Simulation summary

* CaLa4Ti4O15 (P-3c1), (0001) surface: r2SCAN ionization potential 5.45 eV
* L11 PdAg (No. 166): r2SCAN theoretical band gap 0.00 eV
* dolomite-type CaSn(BO3)2, temperature: 300: Boltzmann equation in PET-MAD, on a structure that the potential relaxed and DFT didn't share of the lattice thermal conductivity that is tunnelling between modes at 300 K by the Boltzmann equation in a learned potential 3 %, share of the heat-carrying phonons' scattering that is by four-phonon collisions at 300 K by the Boltzmann equation in a learned potential 5 %, free path beyond which half of the heat is carried at 300 K by the Boltzmann equation in a learned potential 47.6 nm
* NaMnP (No. 129): r2SCAN hole mass in the heaviest direction 19.2 mₑ, holes' distance to the next band at their edge 0.00 eV, electrons' least distance to the next band, among the states near their edge 0.00 eV, holes' least distance to the next band, among the states near their edge 0.00 eV
* Cu4TiS4 (No. 215): DD-r²SCANH with spin-orbit coupling theoretical band gap 2.35 eV
* InO(OH) (No. 31): r2SCAN (remark: without LO-TO splitting) highest zone-center phonon 2665 cm-1
* Na3AsS4 (No. 31): PBEsol theoretical least direct gap 1.77 eV
* LiCrS2 (No. 141): r2SCAN formation energy -1.17 eV/atom